According to GGA-PBEsol, Ni6TiHf4Mg (space group Imm2, no. 44) has a density of states within about 0.4 eV of the Fermi energy of 0.791 states/eV per atom and a mixing energy relative to MgTi5Ni6 and MgHf5Ni6 in the Immm structure of -2.427 meV per atom.